First-principles data

When ordered Sn0.5Si1.5GeC (Pmm2) (+1.5% uniaxial strain along [010], other dimensions held) is calculated with TPSS, the density of states within about 0.2 eV of the Fermi level is 0.222 states/eV per atom.
When LuCoMnO4 (R3m) (-3% biaxial strain in the (0001) plane) is calculated with WC, the density of states within about 0.2 eV of the Fermi level is 0.292 states/eV per atom, the spin polarisation near the Fermi level is -77.72 % and the largest spin moment on one atom is 3.558 μB.
When LiAg2Cd (Fm-3m) (on the lattice of ScAg2Cd) is calculated with WC, the density of states within about 0.2 eV of the Fermi level is 0.324 states/eV per atom and the mean Fermi velocity is 11.21 10⁵ m/s.
We ran LAK on ordered Sn0.4Ge0.2Si0.4 (R3m) (+2% biaxial strain in the (0001) plane) and found that its density of states within about 0.2 eV of the Fermi level is 0.021 states/eV per atom.
When LaCu2Ge2 (I4/mmm) is calculated with WC, the density of states within about 0.2 eV of the Fermi level is 0.282 states/eV per atom.
When ordered NiSi0.75Ge0.25 (Pm) (+3% uniaxial strain along [100], other dimensions held) is calculated with PBE (remark: doubtful: the k-mesh, or the interpolation on it, may be too coarse), the density of states within about 0.2 eV of the Fermi level is 0.282 states/eV per atom.
When CSi3 (P-4m2) (+2.25% shear strain between [100] and [001]) is calculated with LDA, the density of states within about 0.2 eV of the Fermi level is 0.145 states/eV per atom.
We ran PBE on FeCoPdNi (Pmmm) (on the lattice of FePtPdNi) and found that its density of states within about 0.2 eV of the Fermi level is 0.794 states/eV per atom, its mean Fermi velocity is 3.066 10⁵ m/s, its spin polarisation near the Fermi level is -64.16 % and its largest spin moment on one atom is 2.971 μB.